First-principles data

According to optB88-vdW//rev-vdW-DF2, Si(CH<sub>3</sub>)(N(C(CH<sub>3</sub>)(NCH<sub>3</sub>))(CH<sub>3</sub>)) adsorbed on the (0001) surface of cobalt (remark: the same calculation in rev-vdW-DF2 missed its lab check) has a reaction energy of formation from gaseous CH<sub>4</sub>, NH<sub>3</sub>, SiH<sub>4</sub> and H<sub>2</sub> of 2.29 eV.
At the r2SCAN+rVV10//rev-vdW-DF2 level, Ni(cyclo[CCHCHCHCH])Cp adsorbed on Ni-terminated δ-Ni2Si(100) (axes b < a < c) (remark: the same calculation in rev-vdW-DF2 missed its lab check) shows a formation energy referenced to solid Ni and gas-phase CH<sub>4</sub> and H<sub>2</sub> of 10.28 eV.
At the r2SCAN+rVV10//rev-vdW-DF2 level, cyclic CH(O)CH<sub>2</sub>CH<sub>2</sub>CHCHCH<sub>2</sub>CH<sub>2</sub>CH adsorbed on the Ru(0001) surface (remark: the same calculation in rev-vdW-DF2 missed its lab check) shows a formation energy w.r.t. H<sub>2</sub>O(g) + CH<sub>4</sub>(g) + H<sub>2</sub>(g) of 6.75 eV.
At the rev-vdW-DF2 level, CNH on Rh(111) with 4.0 preadsorbed C atoms per nm² (slab cell with a surface area of 1.01 nm²) (remark: this method missed its lab check on clean surfaces) shows a formation energy w.r.t. CH<sub>4</sub>(g) + NH<sub>3</sub>(g) + H<sub>2</sub>(g) of 1.77 eV and a change in E<sub>ads</sub> with respect to the pristine surface (positive = less strongly bound) of 0.28 eV.
At the DFT (r2SCAN) level, interstitial F in amorphous In-Ga-Zn oxide (In:Ga:Zn = 3:1:2) (at a site where it rests at charge -1 as a fluoride ion, with F bonded to Zn at 1.96 Å, In at 2.20 Å, In at 2.54 Å, Fermi level at the conduction band minimum, against ½F2) (remark: a learned potential made the glass; not checked against measurements; one site in one model) shows an E<sub>f</sub> (q = -1) of -3.09 eV.
At the DFT (r2SCAN) level, V_O near the HfO<sub>2</sub>/Si(001) interface (4.2 Å into the amorphous HfO2 from interface 2, the lower (001) face of Si against HfO2, at a site bonded to 3 Hf, Fermi level at the VBM of Si, against O2 molecules) (remark: one site in one model; not checked against measurements) shows an E<sub>f</sub> (q = +1) of 6.15 eV and an E<sub>f</sub> (q = 0) of 6.90 eV.
At the HSE06 (relaxed in HSE06) level, a single F-for-O substitution in an amorphous InGaZnO<sub>4</sub> model obtained by cooling at 3 K ps⁻¹ (Fermi energy at the conduction band edge, ½F<sub>2</sub> and ½O<sub>2</sub> reference states, O site formerly bound to Ga (1.82 Å), Zn (1.91 Å), In (2.07 Å)) (remark: a learned potential made the glass; not checked against measurements; one site in one model) shows an E<sub>f</sub> (q = +1) of -0.12 eV.
According to HISS, O vacancy near the amorphous HfO<sub>2</sub>/amorphous InGa<sub>3</sub>Zn<sub>2</sub>O<sub>8</sub> interface (at a depth of 1.7 Å in amorphous InGa<sub>3</sub>Zn<sub>2</sub>O<sub>8</sub> from interface 2, with 2 Ga, 1 In and 1 Zn nearest neighbors, E<sub>F</sub> = E<sub>VBM</sub> of a-InGa<sub>3</sub>Zn<sub>2</sub>O<sub>8</sub>, relative to molecular O<sub>2</sub>) (remark: one site in one model; includes a wider rearrangement of the stack; not checked against measurements) has an E<sub>f</sub> (q = 0) of 4.04 eV.
According to hybrid DFT (HSE06), V_N near the Si<sub>4</sub>O<sub>5</sub>N<sub>2</sub>/Si(001) interface (0.6 Å into the Si from interface 1, at a site bonded to 3 Si, Fermi level at the VBM of Si, against N2 molecules) (remark: one site in one model; the carrier is trapped on other atoms nearby; not checked against measurements) has an E<sub>f</sub> (q = 0) of 2.78 eV.
According to RPBE//rev-vdW-DF2, CHCC(O)CCHCHC adsorbed on the Ir(111) surface (remark: the same calculation in rev-vdW-DF2 missed its lab check) has a formation energy w.r.t. CH<sub>4</sub>(g) + H<sub>2</sub>O(g) + H<sub>2</sub>(g) of 10.15 eV.
According to rev-vdW-DF2, SiH<sub>2</sub>Cl on Si-terminated C54 TiSi<sub>2</sub>(111) with a preadsorbed chlorine density of 10.3 × 10¹⁴ atoms/cm² (slab cell with a surface area of 1.36 nm²) (remark: this method missed its lab check on clean surfaces; the surface itself rearranges; an adsorbed state may be short-lived; the layer has a lower arrangement that the search missed; may include a further rebuilding of the surface) has a formation energy w.r.t. SiH<sub>4</sub>(g) + HCl(g) + H<sub>2</sub>(g) of -1.08 eV and a change in E<sub>ads</sub> with respect to the pristine surface (positive = less strongly bound) of 0.26 eV.
At the r2SCAN+rVV10//rev-vdW-DF2 level, COOH on Mo(110) with 5.3 preadsorbed Br atoms per nm² (slab cell with a surface area of 1.12 nm²) (remark: the same calculation in rev-vdW-DF2 missed its lab check on clean surfaces; the layer rearranges into a higher form than its reference, and a lower one may exist) shows a formation energy w.r.t. H<sub>2</sub>O(g) + CH<sub>4</sub>(g) + H<sub>2</sub>(g) of 0.98 eV and a change in E<sub>ads</sub> with respect to the pristine surface (positive = less strongly bound) of 0.37 eV.
According to hybrid DFT (HSE06), interstitial H near the interfaces of Hf<sub>0.5</sub>Zr<sub>0.5</sub>O<sub>2</sub> over SiO<sub>2</sub> on Si(001) (1.0 Å into the Si from interface 1, the upper (001) face of Si against SiO2, bonded to 2 Si at charge +1, bonded to 1 Si at charge -1, Fermi level at the VBM of Si, against H2 molecules) (remark: one site in one model; not checked against measurements) has an E<sub>f</sub> (q = +1) of 0.52 eV.
According to DD-PBE0, N_O in amorphous In-Zn oxide (In:Zn = 1:1) (O site with original O–In bond lengths of 2.10, 2.14, 2.17 and 2.18 Å, E<sub>F</sub> at the CBM, referenced to ½N<sub>2</sub> and ½O<sub>2</sub>) (remark: a learned potential made the glass; not checked against measurements, and a related check on crystals missed; a single hole may be bound too weakly; one site in one model) has an E<sub>f</sub> (q = 0) of 5.03 eV.
According to HISS, fluorine interstitial (F_i) in amorphous Ga-Zn oxide with Ga:Zn = 1:1 (fluoride site at q = -1, bond lengths F–Ga 1.89 Å and F–Zn 2.07 Å, E<sub>F</sub> at the CBM, referenced to ½F<sub>2</sub>) (remark: a learned potential made the glass; not checked against measurements; one site in one model) has an E<sub>f</sub> (q = -1) of -4.01 eV.
According to optB88-vdW//rev-vdW-DF2, atomic Al adsorbed on Al/Ni-terminated NiAl(110) precovered with 12.2 Al per nm² (1.64 nm² cell) (remark: the same calculation in rev-vdW-DF2 missed its lab check on clean surfaces; the surface itself rearranges) has a ΔE<sub>form</sub> vs. Al(s) of -0.25 eV.